First-principles data

Calculations on CoNiSn4 [P4/mmm] with HSE yield a ΔEf of -0.05 eV per atom. With LDA, we obtain for HfZrGa [P6_3/mmc] a ΔEf of -0.45 eV per atom. Calculations on Li3PS4 [I-42m] with HSE yield a volume per atom of 19.5 Å^3/atom. Calculations on Zr2V2C3Si [Imm2] (on the lattice of Zr2Ta2C3Si) with r²SCAN yield a mean distance to the closest neighbouring atom of 2.135 Å and an average V-site bond length (6 nearest neighbors) of 2.352 Å. Calculations on Be4TeSe3 [Amm2] with r²SCAN+D3(BJ) yield a volume per atom of 19.0 Å^3/atom. With PET-MAD-S 1.6+D3(BJ) (machine-learned potential), we obtain for Ba4Ge3O10 [I4/mmm] (remark: without LO-TO splitting) a highest Γ-point phonon frequency of 617 cm-1. With mBEEF, we obtain for Ag2Sb2Se3S3 [Cm] (remark: doubtful: the cell and its end members may not have kept one structure) an enthalpy of mixing ΔH_mix from the Cmcm end members AgSbSe3 and AgSbS3 of 8.787 meV/atom. With GGA-PBEsol, we obtain for Ti2Pt2GeSi [R3m] (-2% biaxial strain in the (0001) plane) (remark: doubtful) a mean electronic dielectric constant ε∞ of 18.42 and an isotropically averaged refractive index n(λ → ∞) of 4.292. With BEEF-vdW, we obtain for Ga6ScAlO12 [R-3] a bulk modulus B of 182 GPa. With LDA, we obtain for Sc3Co6AlIn2 [C2/m] a density of states within about 0.4 eV of the Fermi energy of 0.533 states/eV per atom. Calculations on CdSc4C2S [P-6m2] (on the lattice of MgSc4C2S) with HSE yield a density of states within about 0.2 eV of the Fermi energy of 0.331 states/eV per atom. With HSE, we obtain for Ti2CuGe [P4/mmm] a volume per atom of 14.8 Å^3/atom.